First-principles data

[DFT-r2SCAN] tetragonal Ti2Au3 [P4/nmm], (1 0 0) facet, 10.1 Å film (remark: doubtful): workfunction = 4.09 eV
[HISS] hexagonal Pt2Pd7 [P-62m], (10-10) facet, 6.6 Å film: workfunction = 5.69 eV
[r²SCAN+rVV10] tetragonal Zr2Pt2GaBi [I-42d], (1 1 0) facet, 8.9 Å film: workfunction = 4.01 eV
[DFT-HSE06] orthorhombic NbCo6Al5 [Cmmm], (0 1 0) facet, 12.2 Å film (remark: doubtful): workfunction = 4.64 eV
[r²SCAN+D3(BJ)-ATM] VW [Cmmm], (100) surface, 4.6 Å film: workfunction = 3.82 eV
[HSE12s] tetragonal CaCo2B2N [I4/mmm], (1 0 0) facet, 6.9 Å film (remark: doubtful: this k-mesh is coarse for a metal): workfunction = 3.78 eV
[DFT-r2SCAN] CaCuBi, (110)-oriented slab, about 9 Å thick, with Ba for the outermost Ca: workfunction = 1.90 eV
[DFT-HSE06] trigonal Ti6Pb2O [P-3m1], (10-10) facet, 15.4 Å film: workfunction = 4.05 eV
[DFT-r2SCAN] MgLaPd [P-62m], (10-10) surface, 6.6 Å film: workfunction = 2.69 eV
[DFT-HSE06] LaAg2Zn2, (100)-oriented slab, about 8 Å thick (on the ordered crystal's own axes), with Hg for the outermost Ag: workfunction = 3.59 eV
[DFT-r2SCAN] MgCu5 [R32], (10-10) surface, 6.5 Å film: workfunction = 3.89 eV
[AM05] HfZrS2Te2, neutral Hf vacancy in a sheet, 36-atom cell (remark: doubtful): workfunction = 5.65 eV
[HSE06+D3(BJ)] ZnIn2S4, neutral S vacancy (next to 3 Zn) in a sheet, 28-atom cell (remark: doubtful): workfunction = 4.56 eV
[DFT-PBEsol] hexagonal Hf3Ti3Ge2Si [P-62m], (10-10) facet, 6.0 Å film: workfunction = 3.91 eV
[r²SCAN+rVV10] AuNiBi2 [P-3m1], (10-10) surface, 15.0 Å film: workfunction = 4.25 eV
[DFT-HSE06] tetragonal LuPb2 [I4/mmm], (1 0 1) facet, 10.9 Å film: workfunction = 3.73 eV
[DFT-r2SCAN] cubic Rh2NiAl [Fm-3m], (1 1 0) facet, 10.4 Å film: workfunction = 4.77 eV
[MS-B86bl] monoclinic In2Sn [C2/m], (1 1 0) facet, 8.4 Å film: workfunction = 3.94 eV
[rev-vdW-DF2] orthorhombic Pt2GeBi [Pbcm], (1 0 0) facet, 7.8 Å film: workfunction = 4.33 eV
[DFT-PBEsol] CoAg2Cu [R3m], (11-20) surface, 4.1 Å film: workfunction = 4.43 eV
[DFT-r2SCAN] tetragonal LaRuAsO [P4/nmm], (1 0 0) facet, 6.1 Å film: workfunction = 3.62 eV
[DFT-r2SCAN] tetragonal MnGaSi [I4/mmm], (0 0 1) facet, 9.2 Å film: workfunction = 3.60 eV
[rev-vdW-DF2] Ba3Au2Ge4, (001)-oriented slab, about 9 Å thick (on the ordered crystal's own axes): workfunction = 3.49 eV
[r²SCAN+rVV10] SiS2, Ga replacing Si in a sheet, 6.25% Ga: workfunction = 6.62 eV